Q: What does ωB97X-D3(BJ) give for the gas-phase formation of Hf(SiCl3)I3 and HI from HfI4 and SiHCl3 by silylation?
A: The length of the first reactant's hafnium–iodine bond undergoing reaction is 2.64 Å, the Hf–I Mayer bond order in the first reactant (reacting bond) is 1.26, the atomic charge of Hf in the first reactant from Hirshfeld population analysis is 0.39 e, the R_H–Si (reacting bond in reactant 2) is 1.47 Å and the BO_Mayer(H–Si) of the reacting bond in reactant 2 is 0.94.